First-principles data

At the r2SCAN molecular dynamics level, the recoil ejection of Si(OH) from the surface of reconstructed amorphous SiO2 with OH (25.65 eV center-of-mass recoil of Si(OH) along the outward normal, with its Si atom 1.69 Å below the highest atom and 3 Si-O bonds to the substrate, cell area 1.45 nm², T = 0 K, one trajectory) (remark: a learned potential made the glass) shows a displacement of the most displaced slab atom as the departing Si(OH) clears the surface of 1.41 angstrom.
According to r2SCAN molecular dynamics, the recoil ejection of OH from the surface of rearranged form of hydroxylated hexagonal La2O3(0001), with OH (6.239 eV center-of-mass recoil of OH along the outward normal, with its O atom 0.76 Å below the highest atom and 2 O-La bonds to the substrate, cell area 1.20 nm², T = 0 K, one trajectory) has a displacement of the most displaced slab atom as the departing OH clears the surface of 0.30 angstrom.
At the r2SCAN molecular dynamics level, the recoil ejection of AlCl from the surface of surface obtained by adding 3.1 Cl atoms per nm² to bare Al(100) (kick along the outward normal to the group fragment of 1 Al and 1 Cl as a whole with ligands that it shared with its neighbours, which has 6 Al-Al and 1 Cl-Al bonds to the surface and whose Al lies 3.98 Å below the highest atom, 1.27 nm² cell at 0 K, one trajectory after a recoil of 4.351 eV) shows a largest displacement in the slab (as the fragment of 1 Al and 1 Cl comes clear) of 2.24 Å.
At the r2SCAN molecular dynamics level, the recoil ejection of HfF3 from the surface of reconstructed bare m-HfO2 (001), with O swapped for 2 F at 2.8 nm⁻² (outward-normal kick to the whole HfF3 group incl. shared ligands, 4 Hf-O and 3 F-Hf bonds to the surface, Hf 1.60 Å below the highest atom, 1.06 nm² cell, 0 K, one trajectory, 30.52 eV recoil) shows a displacement of the most displaced slab atom as the departing HfF3 clears the surface of 4.77 angstrom.
At the r2SCAN molecular dynamics level, the recoil ejection of SiI from the surface of Si(111), with one H on each top Si atom, then modified (H replaced by I: 0.9 per nm²) (kick along the outward normal to the group SiI as a whole, which has 3 Si-Si bonds to the surface and whose Si lies 2.49 Å below the highest atom, 1.15 nm² cell at 0 K, one trajectory after a recoil of 30.81 eV) shows a displacement of the most displaced slab atom as the departing SiI clears the surface of 0.41 angstrom.
According to r2SCAN molecular dynamics, the recoil ejection of GeCl from the surface of Si0.5Ge0.5(100)-(2×1), with one H on each dimer atom, then modified (H replaced by Cl: 4.9 per nm²) (kick along the outward normal to the group GeCl as a whole, which has 2 Ge-Si and 1 Ge-Ge bonds to the surface and whose Ge lies 2.10 Å below the highest atom, 1.22 nm² cell at 0 K, one trajectory after a recoil of 7.221 eV) has a displacement of the most displaced slab atom as the departing GeCl clears the surface of 1.17 angstrom.